Computed values

Crystal	Space group	System	measured	Functional	Remark	Result
S$_{4}$SnZr	P2/m	freestanding sheet, 2 layers	-	r²SCAN+D3(BJ)	-	electron affinity 6.33 eV
PtBi2	I4/mmm	(100) surface, 10.2 Å film	bulk PtBi2 (β, Pa-3): band gap 0 eV (a metal, no gap)	DFT (PBE)	-	theoretical band gap 0.00 eV
Se$_{4}$SnTa	P2/m	freestanding sheet, 2 layers	-	optB88-vdW	-	cleavage energy 0.37 J/m2
HfTi3Si4	Pm	Al substituting for Si (site 1 of 4), 25% Al	-	SCAN	-	density of states within about 0.4 eV of the Fermi level 0.475 states/eV per atom
A15 wolfram	-	(111) slab, 8.4 Å film	-	DFT (PBE)	-	density of states within about 0.2 eV of the Fermi level 0.900 states/eV per atom
Ir$_{6}$Pt	R$\bar{3}$m	-	-	PET-MAD-S 1.6 (machine-learned potential)	-	shear modulus (Hill average) 161.2 GPa; Young's modulus (Hill average) 403.4 GPa; elastic constant C11 507.6 GPa; elastic constant C12 166.1 GPa; elastic constant C13 142.9 GPa; elastic constant C33 515.0 GPa
Ga$_{3}$LaPd	I$\bar{4}$m2	(100) slab, 6.3 Å film	-	DFT (PBE)	-	density of states within about 0.2 eV of the Fermi level 0.585 states/eV per atom
GeSiW	-	film with its surfaces parallel to the (110) planes, about 12 Å thick, with Pt for the outermost Ge	-	DFT (PBEsol)	-	work function 5.07 eV
monoclinic hafnium dioxide	-	neutral Hf vacancy defect, 24-atom cell, Hf-rich	-	MACE-MPA-0 (machine-learned potential)	-	formation energy 16.00 eV
β-Ge3N4	P63/m	neutral Ge vacancy, 42-atom cell	-	HSEsol	-	theoretical gap between filled and empty levels 1.576 eV; net spin moment of the cell 4 μB; largest spin moment on one atom 0.638 μB
MoS$_{2}$ (molybdenum(IV) sulfide)	-	freestanding sheet, under +1.5% of biaxial strain in its plane	-	PW91	-	electron affinity 4.33 eV
C$_{2}$SiTi	P3m1	vanadium substituting for Ti (site 2 of 3), 1 in 9	-	SevenNet-l3i5 (machine-learned potential)	-	substitution energy 0.39 eV
MgSiO$_{3}$ (magnesium metasilicate)	-	film with its surfaces parallel to the (100) planes, about 10 Å thick (on the ordered crystal's own axes), with Ge for the outermost Si	-	DFT (PBEsol)	-	mean distance to the nearest neighbour 1.808 Å; height between the outermost atoms 9.467 Å; distance from a replaced site to the nearest atom of the rest of the film 1.737 Å
VSi2	-	(0001) film, about 8 Å thick	-	DFT-LDA	doubtful	work function 4.38 eV
TiO$_{2}$ (titanium(IV) oxide)	C2	Cl substituting for O (site 3 of 5), 1 in 16	undoped TiO2 (phase not stated): band gap 3.0 eV (bulk)	DFT (PBEsol)	-	theoretical widest gap near the Fermi level 3.281 eV; theoretical gap between filled and empty levels 0.229 eV
Be$_{2}$CCaS	P3m1	(11$\bar{2}$0) slab, 5.1 Å film	-	WC	-	electron affinity 1.90 eV
InO$_{7}$ScSi$_{2}$	C2	Zn substituting for In, 1 in 4	-	B3LYP	-	theoretical widest gap near the Fermi level 4.938 eV; theoretical gap between filled and empty levels 0.654 eV; net spin moment of the cell 1 μB; largest spin moment on one atom 0.190 μB
CoNi$_{2}$Si$_{6}$	P$\bar{3}$m1	(10$\bar{1}$0) slab, 6.5 Å film	-	DFT (PBEsol)	-	work function 4.87 eV
PbCdTe2	P63mc	-	-	rVV10	-	volume 37.5 Å³/atom
Mo$_{3}$W	R$\bar{3}$m	neutral Mo vacancy defect, 32-atom cell	-	DFT (PBEsol)	-	density of states within about 0.4 eV of the Fermi level 0.581 states/eV per atom
CGe$_{2}$Si$_{2}$Sn	Imm2	(100) slab, 3.6 Å film	-	DFT (PBEsol)	-	mean distance to the nearest neighbour 2.128 Å; distance between the film's outermost nuclei 4.652 Å; shortest distance between two atoms 1.781 Å
B31 nickel monosilicide	-	neutral Ni vacancy defect, 32-atom cell	-	DFT (PBE)	-	mean outward shift of the defect site's first shell of neighbours -0.048 Å; largest shift of a host atom 0.162 Å
CoNiPd	P3m1	(11$\bar{2}$0) slab, 6.5 Å film	-	DFT (r2SCAN)	-	density of states within about 0.2 eV of the Fermi level 0.735 states/eV per atom; spin polarisation near the Fermi level -63.37 %; largest spin moment on one atom 2.170 μB
FeRu$_{2}$Sn	Fm$\bar{3}$m	(110) slab, 4.3 Å film	-	DFT (PBEsol)	-	mean distance to the nearest neighbour 2.508 Å; distance between the film's outermost nuclei 2.954 Å; shortest distance between two atoms 2.430 Å
AgAlCu	C2/m	(100) slab, 13.1 Å film	-	DFT (PBEsol)	-	mean distance to the nearest neighbour 2.642 Å; distance between the film's outermost nuclei 11.27 Å; shortest distance between two atoms 2.544 Å
MoNbW	-	film with its surfaces parallel to the (010) planes, about 9 Å thick (on the ordered crystal's own axes), with Ta for the outermost Mo	-	DFT (PBE)	-	density of states within about 0.2 eV of the Fermi level 0.856 states/eV per atom
Ni2InSb	Pmn21	(100) surface, 5.7 Å film	-	PET-OMat-S (machine-learned potential)	-	surface energy 1.04 J/m2
scheelite-type PbWO4	I41/a	(001) surface, 8.9 Å film	-	DFT (PBEsol)	-	mean distance to the nearest neighbour 1.920 Å; distance between the film's outermost nuclei 7.726 Å; shortest distance between two atoms 1.766 Å
Al$_{3}$As$_{2}$Ga$_{3}$N$_{4}$	P1	Si substituting for N (site 3 of 4), 1 in 8	-	DFT (PBE)	doubtful	lattice constant c 8.978 Å; mean distance from the doped site to its 4 nearest neighbours 2.341 Å
TiNb2TaC4	P2/m	Hf substituting for Nb (site 1 of 2), 25% Hf	-	DFT (r2SCAN)	-	lattice constant a 5.467 Å; lattice constant b 3.156 Å; lattice constant c 5.463 Å; mean distance from the doped site to its 6 nearest neighbours 2.258 Å; change in volume per atom 1.291 %
Sc3Al2N5	I4/mmm	-	-	DFT (PBEsol)	-	lattice constant a 3.072 Å; lattice constant c 21.57 Å; density 4.224 g/cm³; mean distance to the nearest neighbour 2.111 Å; shortest distance between two atoms 2.088 Å
Hg$_{4}$Se$_{3}$Te	P$\bar{4}$3m	-	-	rSCAN	doubtful: it includes the strain energy of another functional's geometry	formation energy -0.27 eV/atom